gaseous SnMe3(Me-amd), name: (N,N'-dimethylacetamidinato)trimethyltin | G0W0@ωB97X-D3(BJ)//ωB97X-D3(BJ) (remark: not checked against measurements) | binding energy of occupied level 14 counted down from the HOMO, degenerate levels counted once: 15.5 eV | binding energy of occupied level 15 counted down from the HOMO, degenerate levels counted once: 16.1 eV | binding energy of occupied level 16 counted down from the HOMO, degenerate levels counted once: 17.4 eV | binding energy of occupied level 17 counted down from the HOMO, degenerate levels counted once: 21.1 eV | binding energy of occupied level 18 counted down from the HOMO, degenerate levels counted once: 21.5 eV | binding energy of occupied level 19 counted down from the HOMO, degenerate levels counted once: 22.0 eV
gaseous InBr3(thf), name: tribromo(tetrahydrofuran)indium | G0W0@ωB97X-D3(BJ)//ωB97X-D3(BJ) (remark: not checked against measurements) | binding energy of occupied level 14 counted down from the HOMO, degenerate levels counted once: 18.2 eV | binding energy of occupied level 15 counted down from the HOMO, degenerate levels counted once: 20.9 eV | binding energy of occupied level 16 counted down from the HOMO, degenerate levels counted once: 20.9 eV | binding energy of occupied level 17 counted down from the HOMO, degenerate levels counted once: 23.1 eV | binding energy of occupied level 18 counted down from the HOMO, degenerate levels counted once: 23.6 eV | binding energy of occupied level 19 counted down from the HOMO, degenerate levels counted once: 24.9 eV
gaseous ZnMe(CF3), name: methyl(trifluoromethyl)zinc | G0W0@ωB97X-D3(BJ)//ωB97X-D3(BJ) (remark: not checked against measurements) | binding energy of occupied level 14 counted down from the HOMO, degenerate levels counted once: 39.8 eV
gaseous InMe3(NMe3), name: trimethyl(trimethylamine)indium | G0W0@ωB97X-D3(BJ)//ωB97X-D3(BJ) (remark: not checked against measurements) | binding energy of occupied level 14 counted down from the HOMO, degenerate levels counted once: 22.5 eV | binding energy of occupied level 15 counted down from the HOMO, degenerate levels counted once: 22.8 eV | binding energy of occupied level 16 counted down from the HOMO, degenerate levels counted once: 23.7 eV | binding energy of occupied level 17 counted down from the HOMO, degenerate levels counted once: 29.5 eV
gaseous GaCl2(hfac), name: dichloro(hexafluoroacetylacetonato)gallium | G0W0@ωB97X-D3(BJ)//ωB97X-D3(BJ) (remark: not checked against measurements) | binding energy of occupied level 14 counted down from the HOMO, degenerate levels counted once: 17.5 eV | binding energy of occupied level 15 counted down from the HOMO, degenerate levels counted once: 17.7 eV | binding energy of occupied level 16 counted down from the HOMO, degenerate levels counted once: 17.8 eV | binding energy of occupied level 17 counted down from the HOMO, degenerate levels counted once: 18.5 eV | binding energy of occupied level 18 counted down from the HOMO, degenerate levels counted once: 19.6 eV | binding energy of occupied level 19 counted down from the HOMO, degenerate levels counted once: 20.0 eV
gaseous GaClI2, name: chlorodiiodogallium | G0W0@ωB97X-D3(BJ)//ωB97X-D3(BJ) (remark: not checked against measurements) | binding energy of occupied level 14 counted down from the HOMO, degenerate levels counted once: 28.0 eV